First-principles data

wurtzite AlN, Ti_Al-C_N pair
functional: DFT-HSE06
remark: shallow levels aren't counted
lowest stable charge: -1 e

InGaZnO₄ (P2/m), V_Ga-Al_Ga pair, alloy with ordered site occupancy
functional: DFT-HSE06
remark: Al_Ga–v_Ga can rearrange into a lower defect; shallow levels aren't counted
lowest stable charge: -3 e